Q: What does DFT (r2SCAN) give for CuAl2AsSe2 (I-4m2)?
A: The heat of formation is -0.7 eV atom⁻¹.